Calculated properties

Na2NiO2 (C2/m, no. 12), copper incorporated on the nickel sublattice (Cu_Ni), substituted fraction x = 1/7 by PBE0 -> calculated widest gap near the Fermi level 3.850 eV, calculated gap between filled and empty levels 3.850 eV, net spin moment of the cell 1 μB, largest spin moment on one atom 0.686 μB
CoWP (Pnma), (001) surface, 10.0 Å film by r²SCAN -> density of states within about 0.2 eV of the Fermi level 0.564 states/eV per atom